Crystal & Symmetry & System & Functional & D(E) averaged from about 0.2 eV below to about 0.2 eV above E$_{F}$ [states/eV per atom] \\
\hline
Hf$_{8}$C$_{2}$N$_{3}$(110) slab & C2/m & 11.0 Å thick layer & GGA-PBEsol & 0.629 \\